First-principles data

Cu in Fm-3m, silver impurity atom on the (111) facet, stepped (557) surface, no reconstruction, close-packed A steps separated by 12.4 Å terraces, one step-edge Cu replaced by Ag every 7.6 Å along the edge by PBEsol (remark: converged only to about 0.04 eV) -> work function minus that of the bare surface 0.00 eV
Ru in P6_3/mmc, aluminum impurity atom on the (0001) facet, close-packed A step with fourfold microfacet, stepped (01-19) without reconstruction (A and B steps alternate, average terrace width 10.5 Å), step-attached Al_ad, 8.1 Å of step per adatom by PBEsol (remark: converged only to about 0.04 eV) -> work function minus that of the bare surface -0.03 eV